Computed values

We ran r2SCAN with half a core hole on an O atom (neighbours Zn at 1.97 Å (which has 4 O), Zn at 2.01 Å (4 O), In at 2.10 Å (5 O), In at 2.34 Å (6 O)) in amorphous indium zinc oxide with an atomic In:Zn ratio of 1:3 (defect-free, quenched sample 5, 1 eV broadening, energy scale calibrated to ZnO's measured peak) (remark: such values missed their lab check; a learned potential made the glass) and found that its onset of the O K-edge absorption (where the cross-section reaches 0.25 Mb) is 531.61 eV, its centroid of the O K-edge absorption (over 528 to 548 eV) is 538.58 eV, its peak energy of the O K-edge absorption (1st of 2 peaks) is 533.5 eV and its peak energy of the O K-edge absorption (2nd of 2 peaks) is 539.4 eV.